crystal	system	method	remark	result
reaction Ir(C2H4)2(Cp)* → Ir(C2H4)(Cp)* + C2H4* on Ir(211) precovered with 7.7 NH per nm²	1.82 nm² cell	optB88-vdW//rev-vdW-DF2	the same calculation in rev-vdW-DF2 missed its lab check on clean surfaces' barriers; an adsorbate's ring lies on the surface, and has nearly left its metal; the barrier may be too high, as the path starts above the reactants' lowest state; DFT didn't follow the whole path	barrier height from the adsorbed reactant to the transition state 0.24 eV
reaction Ru(cymene)(chd)* → Ru(cyclo[C(CH(CH3)2)CHCHC(CH2)CHCH])(chd)* + H* on Ru(0001) precovered with 5.0 O per nm²	1.59 nm² cell, chd: 1,3-cyclohexadiene, cymene: p-cymene	optB88-vdW//rev-vdW-DF2	the same calculation in rev-vdW-DF2 missed its lab check on clean surfaces' barriers	barrier height from the adsorbed reactant to the transition state 0.67 eV; ΔΔE_TS (covered − clean, each vs. gas phase) 0.31 eV
step CH3CH2I* → C2H5* + I* on hfac-precovered Rh(111) (1.3 hfac/nm²)	1.57 nm² cell, hfac: hexafluoroacetylacetonate	r2SCAN+rVV10//rev-vdW-DF2	the same calculation in rev-vdW-DF2 missed its lab check on clean surfaces' barriers; the slab's lower magnetic state isn't used; further bonds break past the saddle	barrier height from the adsorbed reactant to the transition state 0.33 eV; reverse barrier referenced to the products adsorbed separately 1.73 eV
dissociation of Co(CH2CHCH2)(CO)3* into Co(CO)3* and CH2CHCH2* on the Si-terminated CoSi2(111) slab precovered by CH3 at 5.4 per nm²	1.49 nm² cell	r2SCAN+rVV10//rev-vdW-DF2	the same calculation in rev-vdW-DF2 missed its lab check on clean surfaces' barriers; the surface itself rearranges; the barrier may be far too high, as the path may not begin at the reactant's lowest pose; a lower path may have been missed	barrier height from the adsorbed reactant to the transition state 2.12 eV
CHOH(a) → HCO(a) + H(a) on RuAl(110)-Al/Ru	-	optB88-vdW//rev-vdW-DF2	the same calculation in rev-vdW-DF2 missed its lab check; further bonds break past the saddle	barrier height from the adsorbed reactant to the transition state 0.72 eV
scission of Al(CH3)2Cl* into Al(CH3)Cl* and CH3* on Al-terminated θ CuAl2 (001), precovered with 2.2 1-(dimethylamino)-2-propanolate per nm²	1.83 nm² cell, dmap: 1-dimethylamino-2-propoxide	optB88-vdW//rev-vdW-DF2	the same calculation in rev-vdW-DF2 missed its lab check on clean surfaces' barriers; the surface itself rearranges; the layer rearranges into a higher form than its reference, and a lower one may exist; getting through the layer probably has a higher barrier	barrier height from the adsorbed reactant to the transition state 0.70 eV; TS energy vs. gas-phase reactant -0.79 eV
AlH2Cl* → AlHCl* + H* on Al/Cu-terminated η2-CuAl(001) (axes b < c < a)	-	optB88-vdW//rev-vdW-DF2	the same calculation in rev-vdW-DF2 missed its lab check	barrier height from the adsorbed reactant to the transition state 0.76 eV; TS energy vs. gas-phase reactant -1.36 eV
reaction Ti(N(CH3)2)3(Cp)* → Ti(N(CH3)2)3* + (Cp)* on Si-terminated C54-TiSi2(111) precovered with 8.8 Cl per nm²	1.82 nm² cell	RPBE//rev-vdW-DF2	the surface itself rearranges; the layer rearranges into a lower form than its reference; an adsorbed state may be short-lived; counts from the reactant's rearranged layer; may include a further rebuilding of the surface; a lower path may have been missed; the reactant is unbound in this method, so this means little	barrier height from the adsorbed reactant to the transition state 1.96 eV
the reaction Ni(dmap)* → Ni* + dmap* on Al/Ni-terminated NiAl(110) precovered with 5.3 Al(CH3) per nm²	0.94 nm² cell, dmap: 1-dimethylamino-2-propoxide	rev-vdW-DF2	this method missed its lab check on clean surfaces' barriers; the saddle has no imaginary mode on a rigid slab; a lower path may have been missed; DFT didn't follow the whole path	barrier height from the adsorbed reactant to the transition state 0.44 eV
surface reaction Si2H6* → SiH3SiH2* + H* on silicon-terminated NbSi2(10-12) precovered with 7.8 CH3/nm²	1.53 nm² cell	optB88-vdW//rev-vdW-DF2	the same calculation in rev-vdW-DF2 missed its lab check on clean surfaces' barriers; the surface itself rearranges; an adsorbed state may be short-lived; it may split as it lands; the layer rearranges into a higher form than its reference, and a lower one may exist; may include a further rebuilding of the surface; only an estimate, as no saddle converged	barrier height from the adsorbed reactant to the transition state 0.44 eV
dissociation of adsorbed (CH3)2NNH2 to adsorbed N(CH3)2 and NH2 on the Mo(110) surface with C6H6 preadsorbed at a coverage of 1.7 nm⁻²	1.75 nm² cell	r2SCAN+rVV10//rev-vdW-DF2	the same calculation in rev-vdW-DF2 missed its lab check on clean surfaces' barriers	barrier height from the adsorbed reactant to the transition state 0.32 eV
the reaction Ni(CH2CHCH2)2* → Ni(CH2CHCH2)(CH2CHCH)* + H* on Ni-terminated δ-Ni2Si(100) (axes b < a < c)	-	rev-vdW-DF2	this method missed its lab check	barrier height from the adsorbed reactant to the transition state 0.75 eV
the reaction CCHCH2CHCCHCHCO* → CHCHCCHCH2CHC* + CO* on Pt(111)	-	RPBE//rev-vdW-DF2	-	barrier height from the adsorbed reactant to the transition state 0.71 eV
surface reaction SiIOCH(CH3)2_ads → CH3CH(CH3)O_ads + SiI_ads at the Si/Ti-terminated (0001) surface of Ti5Si3	-	r2SCAN+rVV10//rev-vdW-DF2	the same calculation in rev-vdW-DF2 missed its lab check; run without spin, with rev-vdW-DF2's change with spin added; the program warned about an electronic state; the barrier may be too low, as DFT didn't follow the whole path	barrier height from the adsorbed reactant to the transition state 0.63 eV
reaction Al(MeCp)I2* → AlI2* + (MeCp)* on Al-terminated D023-ZrAl3(110)	-	r2SCAN+rVV10//rev-vdW-DF2	the same calculation in rev-vdW-DF2 missed its lab check	barrier height from the adsorbed reactant to the transition state 0.20 eV; TS energy vs. gas-phase reactant -2.25 eV